r²SCAN+rVV10 gives Ta3SBr7 (Cm, no. 8) an isochoric specific heat capacity (298 K) of 0.228 J/(g K).
r²SCAN predicts that ordered Mg0.25Cd0.25Zn0.5S (I-42m, no. 121) has an isochoric specific heat capacity (298 K) of 0.455 J/(g K).
r²SCAN+rVV10 predicts that Sn2ZrSe4 (Pbam, no. 55) has an isochoric specific heat capacity (298 K) of 0.261 J/(g K).
r²SCAN+rVV10 gives In2ZnSe3S (P1, no. 1) an isochoric specific heat capacity (298 K) of 0.292 J/(g K).
r²SCAN+rVV10 gives NO3Br (P212121) an isochoric specific heat capacity (298 K) of 0.582 J/(g K).
r²SCAN predicts that CuCaF5 (C2/c, no. 15) has an isochoric specific heat capacity (298 K) of 0.739 J/(g K).
r²SCAN+rVV10 predicts that URbBr6 (R-3, no. 148) has an isochoric specific heat capacity (298 K) of 0.242 J/(g K).
r²SCAN gives Na2CeS3 (C2/m) an isochoric specific heat capacity (298 K) of 0.498 J/(g K).
r²SCAN gives pyrochlore Ru2Cd2O7 an isochoric specific heat capacity (298 K) of 0.403 J/(g K).
r²SCAN+rVV10 gives MgSb2S4 (C2/m, no. 12) an isochoric specific heat capacity (298 K) of 0.405 J/(g K).
r²SCAN gives ZnCaO2 (Pna21, no. 33) an isochoric specific heat capacity (298 K) of 0.594 J/(g K).
r²SCAN predicts that MgBa2F6 (P-3m1, no. 164) has an isochoric specific heat capacity (298 K) of 0.480 J/(g K).
r²SCAN predicts that MgAgPO4 (I-4, no. 82) has an isochoric specific heat capacity (298 K) of 0.531 J/(g K).
r²SCAN+U predicts that Cr2La2BaO7 (I4/mmm, no. 139) has an isochoric specific heat capacity (298 K) of 0.384 J/(g K).
r²SCAN+U gives Ni2NbBO6 (Pnma) an isochoric specific heat capacity (298 K) of 0.536 J/(g K).
r²SCAN+U predicts that ZnMnO(PO4) (C2/c) has an isochoric specific heat capacity (298 K) of 0.593 J/(g K).
r²SCAN gives CuNa2P2O7 (C2/c, no. 15) an isochoric specific heat capacity (298 K) of 0.720 J/(g K).
r²SCAN+rVV10 predicts that ReK2I6 (P21/c, no. 14) has an isochoric specific heat capacity (298 K) of 0.215 J/(g K).
r²SCAN predicts that Ba10P6O24S (P-3, no. 147) has an isochoric specific heat capacity (298 K) of 0.378 J/(g K).
r²SCAN gives Al4As2O9 (Pbam, no. 55) an isochoric specific heat capacity (298 K) of 0.628 J/(g K).
r²SCAN+rVV10 gives PaLa2Cs2Se6 (C2/m, no. 12) an isochoric specific heat capacity (298 K) of 0.214 J/(g K).
r²SCAN+rVV10 gives Ba2ZnSbP (P21/m) an isochoric specific heat capacity (298 K) of 0.243 J/(g K).
r²SCAN+rVV10 gives C2H5N3OS (P21/c, no. 14) an isochoric specific heat capacity (298 K) of 1.07 J/(g K).
r²SCAN+U gives ScNi2BiO6 (R3, no. 146) an isochoric specific heat capacity (298 K) of 0.418 J/(g K).
r²SCAN+rVV10 predicts that Sn2Sr5P6 (Pbam, no. 55) has an isochoric specific heat capacity (298 K) of 0.352 J/(g K).
r²SCAN predicts that In2BaSi3O10 (P21/m, no. 11) has an isochoric specific heat capacity (298 K) of 0.447 J/(g K).
r²SCAN predicts that FeSbSe (P21/c, no. 14) has an isochoric specific heat capacity (298 K) of 0.268 J/(g K).
r²SCAN gives AgCuVO4 (I-4) an isochoric specific heat capacity (298 K) of 0.476 J/(g K).
r²SCAN gives Pd2CsF5 (Imma, no. 74) an isochoric specific heat capacity (298 K) of 0.398 J/(g K).
r²SCAN+rVV10 predicts that ordered Bi2Te1.5Se1.5 (Cm, no. 8) has an isochoric specific heat capacity (298 K) of 0.168 J/(g K).
r²SCAN predicts that K2SnO6H6 (R-3, no. 148) has an isochoric specific heat capacity (298 K) of 0.731 J/(g K).
r²SCAN predicts that Gd7LuO12 (I212121) has an isochoric specific heat capacity (298 K) of 0.282 J/(g K).